Ge4N4OS (space group Cm)
functional: r²SCAN
calculated direct gap E_g,dir: 3.304 eV

rutile germanium(IV) oxide, (100) biaxial strain, ε = +1%
functional: HSE
calculated direct gap E_g,dir: 3.470 eV
measured: unstrained GeO2 (rutile, P42/mnm): band gap 4.68 eV